HSE06 gives orthorhombic Al4InSb5 (Imm2) a calculated E_gap of 1.62 eV.

PBEsol predicts that tetragonal In2Pt3Ti (P4/mmm) has a calculated E_gap of 0.00 eV.